LaGaF$_{6}$ (Fm$\bar{3}$m) by DFT-r2SCAN -> m*$_{DOS}$ (electrons) 31 m_e, effective DOS N$_{c}$ (T = 300 K) 4.3e+21 cm^-3, energy distance from the lowest conduction band to the next 0.12 eV, valence-band hole effective mass 6.7 m_e, effective hole mass for density of states calculations 24 m_e, N$_{v}$ at 300 K 3e+21 cm^-3
NpICl$_{3}$ (P2$_{1}$/m) by r2SCAN+rVV10 -> m*$_{DOS}$ (electrons) 10 m_e, effective DOS N$_{c}$ (T = 300 K) 8.4e+20 cm^-3, CB1–CB2 separation within the CBM spin channel 0.05 eV, valence-band hole effective mass 3.3 m_e, effective hole mass for density of states calculations 3.3 m_e, N$_{v}$ at 300 K 1.5e+20 cm^-3
KZrF$_{5}$·H$_{2}$O (P2$_{1}$/c) by DFT-r2SCAN -> m*$_{DOS}$ (electrons) 23 m_e, effective DOS N$_{c}$ (T = 300 K) 2.8e+21 cm^-3, energy distance from the lowest conduction band to the next 0.00 eV, valence-band hole effective mass 34 m_e, effective hole mass for density of states calculations 16 m_e, N$_{v}$ at 300 K 1.7e+21 cm^-3
NbO(AsO$_{4}$) (Pnma) by DFT-r2SCAN -> m*$_{DOS}$ (electrons) 3.4 m_e, effective DOS N$_{c}$ (T = 300 K) 1.6e+20 cm^-3, energy distance from the lowest conduction band to the next 0.00 eV, valence-band hole effective mass 2.8 m_e, effective hole mass for density of states calculations 7.3 m_e, N$_{v}$ at 300 K 4.9e+20 cm^-3
Tl$_{2}$VSe$_{2}$F (P2$_{1}$/m) by DFT-r2SCAN -> m*$_{DOS}$ (electrons) 4.7 m_e, effective DOS N$_{c}$ (T = 300 K) 2.5e+20 cm^-3, CB1–CB2 separation within the CBM spin channel 0.00 eV, spin splitting between the conduction band edges 0.50 eV, valence-band hole effective mass 1.5 m_e, effective hole mass for density of states calculations 1.3 m_e
SrFeCmHfO$_{6}$ (F$\bar{4}$3m) by r2SCAN+U -> m*$_{DOS}$ (electrons) 45 m_e, effective DOS N$_{c}$ (T = 300 K) 7.7e+21 cm^-3, CB1–CB2 separation within the CBM spin channel 0.00 eV, valence-band hole effective mass 1.6 m_e, effective hole mass for density of states calculations 4.6 m_e, N$_{v}$ at 300 K 2.5e+20 cm^-3
KMnF3 (Pnma) by r2SCAN+U -> m*$_{DOS}$ (electrons) 0.52 m_e, effective DOS N$_{c}$ (T = 300 K) 9.5e+18 cm^-3, CB1–CB2 separation within the CBM spin channel 1.48 eV, valence-band hole effective mass 12 m_e, effective hole mass for density of states calculations 31 m_e, N$_{v}$ at 300 K 4.3e+21 cm^-3
Rb$_{2}$YbBr$_{4}$ (I4/mmm) by r2SCAN+rVV10 -> m*$_{DOS}$ (electrons) 0.37 m_e, effective DOS N$_{c}$ (T = 300 K) 5.7e+18 cm^-3, energy distance from the lowest conduction band to the next 0.49 eV, effective hole mass for density of states calculations 34 m_e, N$_{v}$ at 300 K 5.1e+21 cm^-3, E(VB) − E(VB−1) 0.00 eV
Mn3CrO8 (R-3m) by r2SCAN+U+rVV10 -> m*$_{DOS}$ (electrons) 2.3 m_e, effective DOS N$_{c}$ (T = 300 K) 8.6e+19 cm^-3, CB1–CB2 separation within the CBM spin channel 1.79 eV, spin splitting between the conduction band edges 1.51 eV, valence-band hole effective mass 2.5 m_e, effective hole mass for density of states calculations 5.9 m_e
Ba4CePu3O12 (Im-3m) by DFT-r2SCAN -> m*$_{DOS}$ (electrons) 18 m_e, effective DOS N$_{c}$ (T = 300 K) 2e+21 cm^-3, CB1–CB2 separation within the CBM spin channel 0.03 eV, effective hole mass for density of states calculations 46 m_e, N$_{v}$ at 300 K 7.8e+21 cm^-3, separation of the two highest valence bands in the VBM spin channel 0.00 eV
NaLiLa$_{2}$S$_{4}$ (Imma) by DFT-r2SCAN -> m*$_{DOS}$ (electrons) 0.92 m_e, effective DOS N$_{c}$ (T = 300 K) 2.2e+19 cm^-3, energy distance from the lowest conduction band to the next 0.00 eV, valence-band hole effective mass 2.4 m_e, effective hole mass for density of states calculations 6.7 m_e, N$_{v}$ at 300 K 4.3e+20 cm^-3
TbScS$_{3}$ (Pnma) by DFT-r2SCAN -> m*$_{DOS}$ (electrons) 2.5 m_e, effective DOS N$_{c}$ (T = 300 K) 9.7e+19 cm^-3, energy distance from the lowest conduction band to the next 0.00 eV, valence-band hole effective mass 0.65 m_e, effective hole mass for density of states calculations 0.86 m_e, N$_{v}$ at 300 K 2e+19 cm^-3
CuCoF$_{5}$ (C2/c) by r2SCAN+U -> m*$_{DOS}$ (electrons) 19 m_e, effective DOS N$_{c}$ (T = 300 K) 2.1e+21 cm^-3, CB1–CB2 separation within the CBM spin channel 0.00 eV, valence-band hole effective mass 8.1 m_e, effective hole mass for density of states calculations 11 m_e, N$_{v}$ at 300 K 8.6e+20 cm^-3
SrLaMnTaO$_{6}$ (Pc) by r2SCAN+U -> m*$_{DOS}$ (electrons) 3.2 m_e, effective DOS N$_{c}$ (T = 300 K) 1.4e+20 cm^-3, CB1–CB2 separation within the CBM spin channel 0.11 eV, valence-band hole effective mass 12 m_e, effective hole mass for density of states calculations 13 m_e, N$_{v}$ at 300 K 1.2e+21 cm^-3
Ba$_{7}$Ca$_{2}$Mn$_{3}$Cr$_{2}$O$_{20}$ (C2/m) by r2SCAN+U -> m*$_{DOS}$ (electrons) 6.9 m_e, effective DOS N$_{c}$ (T = 300 K) 4.6e+20 cm^-3, CB1–CB2 separation within the CBM spin channel 0.04 eV, valence-band hole effective mass 14 m_e, effective hole mass for density of states calculations 7.9 m_e, N$_{v}$ at 300 K 5.5e+20 cm^-3
Pm$_{2}$TbYN$_{4}$ (P2/m) by DFT-r2SCAN -> m*$_{DOS}$ (electrons) 0.48 m_e, effective DOS N$_{c}$ (T = 300 K) 8.3e+18 cm^-3, energy distance from the lowest conduction band to the next 0.00 eV, valence-band hole effective mass 0.50 m_e, effective hole mass for density of states calculations 1.0 m_e, N$_{v}$ at 300 K 2.5e+19 cm^-3
Rb2Mg3Br8 (C2/m) by r2SCAN+rVV10 -> m*$_{DOS}$ (electrons) 0.36 m_e, effective DOS N$_{c}$ (T = 300 K) 5.5e+18 cm^-3, energy distance from the lowest conduction band to the next 1.51 eV, valence-band hole effective mass 3.9 m_e, effective hole mass for density of states calculations 8.1 m_e, N$_{v}$ at 300 K 5.8e+20 cm^-3
Ta$_{3}$Mo(PO$_{4}$)$_{6}$ (R3) by r2SCAN+U -> m*$_{DOS}$ (electrons) 7.5 m_e, effective DOS N$_{c}$ (T = 300 K) 5.2e+20 cm^-3, CB1–CB2 separation within the CBM spin channel 0.00 eV, spin splitting between the conduction band edges 0.01 eV, effective hole mass for density of states calculations 20 m_e, N$_{v}$ at 300 K 2.3e+21 cm^-3
FeAlO$_{3}$ (Pnma) by r2SCAN+U -> m*$_{DOS}$ (electrons) 19 m_e, effective DOS N$_{c}$ (T = 300 K) 2e+21 cm^-3, CB1–CB2 separation within the CBM spin channel 0.03 eV, valence-band hole effective mass 4.4 m_e, effective hole mass for density of states calculations 5.6 m_e, N$_{v}$ at 300 K 3.4e+20 cm^-3
ScHTe (P$\bar{6}$m2) by DFT-r2SCAN -> m*$_{DOS}$ (electrons) 1.5 m_e, effective DOS N$_{c}$ (T = 300 K) 4.5e+19 cm^-3, energy distance from the lowest conduction band to the next 0.00 eV, valence-band hole effective mass 0.15 m_e, effective hole mass for density of states calculations 0.20 m_e, N$_{v}$ at 300 K 2.3e+18 cm^-3
CaFeZrNbO$_{7}$ (C2/c) by r2SCAN+U -> m*$_{DOS}$ (electrons) 12 m_e, effective DOS N$_{c}$ (T = 300 K) 1e+21 cm^-3, CB1–CB2 separation within the CBM spin channel 0.00 eV, valence-band hole effective mass 5.5 m_e, effective hole mass for density of states calculations 6.6 m_e, N$_{v}$ at 300 K 4.2e+20 cm^-3
Ti3SnO7 (P21/m) by DFT-r2SCAN -> m*$_{DOS}$ (electrons) 5.8 m_e, effective DOS N$_{c}$ (T = 300 K) 3.5e+20 cm^-3, energy distance from the lowest conduction band to the next 0.02 eV, valence-band hole effective mass 3.0 m_e, effective hole mass for density of states calculations 6.6 m_e, N$_{v}$ at 300 K 4.2e+20 cm^-3
terbium ferroborate (TbFe3(BO3)4) (P3_121) by r2SCAN+U -> m*$_{DOS}$ (electrons) 23 m_e, effective DOS N$_{c}$ (T = 300 K) 2.7e+21 cm^-3, CB1–CB2 separation within the CBM spin channel 0.00 eV, valence-band hole effective mass 4.4 m_e, effective hole mass for density of states calculations 4.2 m_e, N$_{v}$ at 300 K 2.2e+20 cm^-3
NaLuO$_{2}$ (R$\bar{3}$m) by DFT-r2SCAN -> m*$_{DOS}$ (electrons) 0.39 m_e, effective DOS N$_{c}$ (T = 300 K) 6.2e+18 cm^-3, energy distance from the lowest conduction band to the next 2.44 eV, valence-band hole effective mass 2.0 m_e, effective hole mass for density of states calculations 4.2 m_e, N$_{v}$ at 300 K 2.2e+20 cm^-3
K3CeAc2Se6 (C2/m) by r2SCAN+rVV10 -> m*$_{DOS}$ (electrons) 14 m_e, effective DOS N$_{c}$ (T = 300 K) 1.3e+21 cm^-3, CB1–CB2 separation within the CBM spin channel 0.00 eV, spin splitting between the conduction band edges 0.18 eV, effective hole mass for density of states calculations 19 m_e, N$_{v}$ at 300 K 2.1e+21 cm^-3
C$_{12}$H$_{12}$N$_{2}$O$_{4}$S$_{2}$ (C2/c) by r2SCAN+rVV10 -> m*$_{DOS}$ (electrons) 5.5 m_e, effective DOS N$_{c}$ (T = 300 K) 3.2e+20 cm^-3, energy distance from the lowest conduction band to the next 0.00 eV, valence-band hole effective mass 13 m_e, effective hole mass for density of states calculations 7.6 m_e, N$_{v}$ at 300 K 5.2e+20 cm^-3
Sr$_{3}$MgTa$_{2}$O$_{9}$ (P$\bar{3}$m1) by DFT-r2SCAN -> m*$_{DOS}$ (electrons) 0.75 m_e, effective DOS N$_{c}$ (T = 300 K) 1.6e+19 cm^-3, energy distance from the lowest conduction band to the next 0.12 eV, valence-band hole effective mass 1.9 m_e, effective hole mass for density of states calculations 5.1 m_e, N$_{v}$ at 300 K 2.9e+20 cm^-3
ordered MoTe$_{0.5}$Se$_{1.5}$ (P$\bar{6}$m2) by r2SCAN+rVV10 -> m*$_{DOS}$ (electrons) 2.8 m_e, effective DOS N$_{c}$ (T = 300 K) 1.2e+20 cm^-3, energy distance from the lowest conduction band to the next 0.00 eV, valence-band hole effective mass 0.97 m_e, effective hole mass for density of states calculations 2.5 m_e, N$_{v}$ at 300 K 9.6e+19 cm^-3
Ac$_{2}$ScInO$_{6}$ (P2$_{1}$/c) by DFT-r2SCAN -> m*$_{DOS}$ (electrons) 0.39 m_e, effective DOS N$_{c}$ (T = 300 K) 6.1e+18 cm^-3, energy distance from the lowest conduction band to the next 0.34 eV, valence-band hole effective mass 1.3 m_e, effective hole mass for density of states calculations 1.2 m_e, N$_{v}$ at 300 K 3.4e+19 cm^-3
Al(IO3)3 (P63) by DFT-r2SCAN -> m*$_{DOS}$ (electrons) 0.89 m_e, effective DOS N$_{c}$ (T = 300 K) 2.1e+19 cm^-3, energy distance from the lowest conduction band to the next 0.11 eV, valence-band hole effective mass 10 m_e, effective hole mass for density of states calculations 19 m_e, N$_{v}$ at 300 K 2e+21 cm^-3
PbHg$_{4}$F$_{10}$ (I4/m) by DFT-r2SCAN -> m*$_{DOS}$ (electrons) 1.5 m_e, effective DOS N$_{c}$ (T = 300 K) 4.6e+19 cm^-3, energy distance from the lowest conduction band to the next 2.01 eV, valence-band hole effective mass 4.2 m_e, effective hole mass for density of states calculations 10 m_e, N$_{v}$ at 300 K 8.3e+20 cm^-3
KCaPrBr6 (P-31c) by r2SCAN+rVV10 -> m*$_{DOS}$ (electrons) 8.2 m_e, effective DOS N$_{c}$ (T = 300 K) 5.9e+20 cm^-3, energy distance from the lowest conduction band to the next 0.00 eV, valence-band hole effective mass 2.8 m_e, effective hole mass for density of states calculations 5.8 m_e, N$_{v}$ at 300 K 3.5e+20 cm^-3